Calculated properties

gas-phase ion-pair formation e⁻ + SiF4(py) → SiF4⁻ + pyridine⁺ + e⁻, py: pyridine by B2GP-PLYP-D3(BJ)//ωB97X-D3(BJ) (remark: not checked against measurements) -> thermochemical threshold Eth(0 K) 9.91 eV
polar dissociation of an isolated CClBrI2 molecule to CBrI2⁺ and Cl⁻ by electron impact by r2SCAN-D4//ωB97X-D3(BJ) (remark: not checked against measurements) -> thermochemical threshold Eth(0 K) 6.61 eV
the gas-phase dissociative ionization e⁻ + MnI3 → MnI2 + I⁺ + 2 e⁻ by PBE0-D3(BJ)//ωB97X-D3(BJ) (remark: not checked against measurements; includes a large, rough spin-orbit shift) -> thermochemical threshold Eth(0 K) 11.29 eV
gas-phase electron-impact dissociative ionization C2HF5 + e⁻ → CHF2⁺ + CF3 + 2e⁻, parent molecule: pentafluoroethane by CCSD(T)//ωB97X-D3(BJ) -> thermochemical threshold Eth(0 K) 12.79 eV
CF2CHCF2⁺ + F + 2e⁻ channel in electron ionization of gas-phase CF3CH=CF2, parent molecule: 1,1,3,3,3-pentafluoropropene by PBE0-D3(BJ)//ωB97X-D3(BJ) -> thermochemical threshold Eth(0 K) 12.26 eV
dissociative electron capture by gaseous SiFI2 to give SiI2⁻ and atomic fluorine by ωB97M-V//ωB97X-D3(BJ) (remark: not checked against measurements) -> thermochemical threshold Eth(0 K) 2.89 eV
gas-phase dissociative ionization e⁻ + CoCp(PH3) → CoCp + PH3⁺ + 2 e⁻ by PBE0-D3(BJ)//ωB97X-D3(BJ) (remark: not checked against measurements) -> thermochemical threshold Eth(0 K) 11.33 eV
gas-phase ion-pair formation e⁻ + AlMe(OSiH3) → AlMe⁺ + SiH3O⁻ + e⁻ by PBE0-D3(BJ)//ωB97X-D3(BJ) (remark: not checked against measurements) -> thermochemical threshold Eth(0 K) 8.82 eV
the gas-phase ion-pair formation e⁻ + InH2(tBu) → InH2⁻ + tBu⁺ + e⁻ by r2SCAN-D4//ωB97X-D3(BJ) (remark: not checked against measurements) -> thermochemical threshold Eth(0 K) 7.35 eV
the gas-phase dissociative electron attachment e⁻ + InMe2(OPh) → InMe(OPh)⁻ + CH3 by PBE0-D3(BJ)//ωB97X-D3(BJ) (remark: not checked against measurements) -> thermochemical threshold Eth(0 K) 0.43 eV
gas-phase dissociative ionization e⁻ + TeHEt → TeEt + H⁺ + 2 e⁻ by CCSD(T)//ωB97X-D3(BJ) (remark: not checked against measurements) -> thermochemical threshold Eth(0 K) 16.31 eV
the gas-phase dissociative electron attachment e⁻ + ZnEt(CF3) → ZnEt + CF3⁻ by ωB97M-V//ωB97X-D3(BJ) (remark: not checked against measurements) -> thermochemical threshold Eth(0 K) 1.40 eV